Computed values

A silver dopant on a silicon site in TiSi (titanium monosilicide) (space group Pnma) was studied in RPBE on r2SCAN geometries (remark: not checked against measurements), where its heat of solution of silver (references: bulk Ag and bulk Si) equals 2.39 eV.
Within LAK on r2SCAN geometries, an H atom (neighbours Ga at 1.67 Å (which has 3 O), Ga at 1.73 Å (3 O); nearest O at 2.73 and 2.80 Å) at an O vacancy holding two H (charge +2; as one H on metal and a hydroxyl; the missing O was bonded to 3 Ga; nearest metals Ga at 1.8 Å, Ga at 1.8 Å, Ga at 2.5 Å, Ga at 3.3 Å and Ga at 3.4 Å) in gallium zinc oxide (amorphous, 5 Ga per 1 Zn) (remark: such values missed their lab check, which had only other elements; a learned potential made the glass) is found to have a ²H quadrupolar coupling constant (C_Q) of 0.080 MHz and a quadrupolar asymmetry of 0.24.
the reaction H2* → 2 H* on Al-terminated RuAl(100) precovered with 5.6 Cl per nm² (1.07 nm² cell) was studied in rev-vdW-DF2 (remark: this method missed its lab check on clean surfaces' barriers; the search may have missed a lower arrangement of the layer), where its activation energy from the adsorbed reactant equals 1.02 eV, its reverse barrier referenced to the products adsorbed separately equals 1.51 eV, its TS energy vs. gas-phase reactant equals 0.83 eV and its ETS(covered) − ETS(clean), both relative to the gas phase equals 0.02 eV.
Within r2SCAN+rVV10, the band of the Ir-C stretch of CH3 bonded to Ir (one mode per cell) at the reacting site before the step Me* → CH2* + H* (earlier: Me is adsorbed alone) on Ir(111) with no preadsorbed species (1.0 nm² supercell) (remark: not checked against measurements) is found to have an IR intensity per cell from the dynamic dipole normal to the surface of 0.1 km/mol.